Te, (100) film, about 11 Å thick, with S for the outermost Te by GGA-PBEsol => mean distance to the nearest neighbour 2.701 Å, height between the outermost atoms 7.429 Å, distance from a replaced site to the nearest atom of the rest of the film 2.590 Å
InAlSb2 (R3m), S substituting for Sb (next to 3 Al and 1 In), 1 in 14 by GGA-PBE (remark: doubtful) => substitution energy -0.15 eV
hcp silver(0001) slab, 9.5 Å thick layer by GGA-PBEsol => density of states within about 0.2 eV of the Fermi level 0.307 states/eV per atom
WPt (Pmma) by GGA-PBE => density of states within about 0.2 eV of the Fermi level 0.665 states/eV per atom, mean Fermi velocity 3.899 10⁵ m/s
SiGe (P1), neutral Ge vacancy (next to 1 Ge and 3 Si), 36-atom cell by DFT-LDA => computed gap between filled and empty levels 0.000 eV
MgZn3O4 (Pm-3m) by MACE-MPA-0+D3(BJ) (machine-learned potential) => energy of mixing from ZnO and MgO in the Fm-3m structure -3.842 meV/atom
Mg2CdZnO4 (Pm) by DFT-LDA => hole mass (harmonic mean over directions) 1.040 m_e
Sc$_{4}$MgZnS$_{8}$ (F$\bar{4}$3m) by PET-OMAD-S (machine-learned potential) => bulk modulus 75 GPa
tantalum carbide, (001) thin film, ≈11 Å thick, Ta → Nb substitution at the outermost Ta sites by GGA-PBEsol => work function 3.70 eV
fluorite-type CoSi2 (Fm-3m), (111) surface, 6.1 Å film by GGA-PBEsol => work function 5.16 eV [experiment: CoSi2 (Fm-3m): work function = 4.55 eV (polycrystal)]
TiNbCN(110) slab (P4/mmm), 6.6 Å thick layer by GGA-PBEsol (remark: doubtful: it includes the strain energy of another functional's geometry) => surface energy 1.61 J/m²
Na$_{2}$TaNbO$_{6}$(11$\bar{2}$0) slab (R$\bar{3}$), 11.1 Å thick layer by HSE06@PBE => electron affinity 2.98 eV
Cd$_{2}$MgSe$_{3}$(100) slab (I$\bar{4}$m2), 10.7 Å thick layer by GGA-PBEsol => mean distance to the nearest neighbour 2.574 Å, distance between the film's outermost nuclei 8.973 Å, shortest distance between two atoms 2.509 Å
WMo$_{3}$Te$_{8}$ (Pmm2), neutral antisite Mo on the Te sublattice (site 3 of 4), 24 atoms per supercell by GGA-PBE => net spin moment of the cell 0.060 μB, largest spin moment on one atom 0.036 μB
Ti$_{2}$WSi$_{6}$(100) slab (C2/m), 8.1 Å thick layer by GGA-PBE => density of states within about 0.2 eV of the Fermi level 0.460 states/eV per atom
TiAl$_{4}$(001) slab (Immm), 21.1 Å thick layer by GGA-PBE => work function 4.64 eV
Ta$_{2}$NbCr$_{3}$N$_{6}$ (P31m) by GGA-PBEsol => volume 11.4 Å³ per atom
Ta$_{3}$Nb$_{3}$C$_{4}$P$_{2}$ (R32) by PET-OMat-S (machine-learned potential) (remark: doubtful: the cell and its end members may not have kept one structure) => energy of mixing from TaNbC2 and TaNbP2 in the P-6m2 structure 202.0 meV/atom
Ge$_{3}$Si$_{3}$N$_{8}$ (C2), neutral N vacancy (site 4 of 4), 28 atoms per supercell by GGA-PBE => mean outward shift of the defect site's first shell of neighbours -0.084 Å, largest shift of a host atom 0.258 Å
K$_{2}$RbAu$_{3}$Sb$_{2}$ (R3m) by GGA-PBEsol (remark: doubtful) => mean electronic relative permittivity 10.52, long-wavelength refractive index (mean over directions) 3.244
VBGe$_{2}$(11$\bar{2}$0) slab (P3m1), 3.6 Å thick layer by GGA-PBEsol => mean distance to the nearest neighbour 2.185 Å, distance between the film's outermost nuclei 3.152 Å, shortest distance between two atoms 2.069 Å
rock-salt lanthanum monoselenide (Fm$\bar{3}$m), neutral La vacancy, 32-atom host supercell, La-rich regime by SevenNet-l3i5 (machine-learned potential) => formation energy 1.96 eV
RuIr$_{2}$NiAl$_{4}$ (R$\bar{3}$m), Fe-on-Al substitution (next to 4 Ir, 1 Ni and 3 Ru), 25% Fe substitution by DFT-LDA => density of states within about 0.4 eV of the Fermi level 0.592 states/eV per atom, spin polarisation near the Fermi level -26.56 %, net spin moment of the cell 3.769 μB, largest spin moment on one atom 2.775 μB
TaReS$_{2}$Te$_{2}$ (Imm2), neutral S vacancy (next to 2 Re and 1 Ta), 24 atoms per supercell by GGA-PBEsol => density of states within about 0.4 eV of the Fermi level 0.556 states/eV per atom